DFT results

PBEsol gives Al₅Co₂Ni₂Pt [No. 123] a lattice parameter along the a axis of 2.814 angstrom, a c lattice constant of 15.22 angstrom, a crystal density of 7.786 g/cm³, a mean nearest-neighbour (NN) spacing of 2.482 angstrom and a shortest interatomic distance d_min of 2.453 angstrom.

vdW-DF-C09 gives a Ga atom occupying a Sn lattice site (Ga_Sn) in Ge₃Sn [No. 122] (1 out of 8) (remark: doubtful: it includes the strain energy of another functional's geometry) a substitution energy E_sub of 0.02 eV.

HSE06 predicts that a Ge atom occupying a Si lattice site (Ge_Si) (6-fold site) in Sc₃Si₅ [No. 157] (1 out of 15) has a N(E) within ~0.4 eV of EF of 0.312 states/eV per atom.

HISS gives neutral Ba on the K site (Ba_K) in BaK₂MnO₈V₂ [No. 164] (supercell size: 28 atoms) a calculated E_LUMO − E_HOMO of 2.921 eV, a net spin magnetisation per cell of 11 μB and a largest local spin magnetic moment μ_spin of 4.404 μB.

SevenNet-0 (machine-learned potential) gives Hf substituting for Zr in ZrIrPt2 [P4/mmm] (1 in 8) a substitution energy E_sub of -0.43 eV.

r²SCAN+rVV10 predicts that neutral interstitial N (Nᵢ) in Co₂Ni₅Pt₅ [No. 12] (supercell size: 36 atoms) has a N(E) within ~0.4 eV of EF of 0.945 states/eV per atom, a spin polarisation in the vicinity of the Fermi level of -56.25 % and a largest local spin magnetic moment μ_spin of 2.172 μB.

r²SCAN+SOC predicts that an I atom occupying a Te lattice site (I_Te) in CuSc₆Te₂ [No. 189] (1 out of 6) has a N(E) within ~0.4 eV of EF of 0.972 states/eV per atom.

HSE06 predicts that the (010) surface of CrPtNi3 [C2/m] (3.6 Å film) has a work function of 4.97 eV.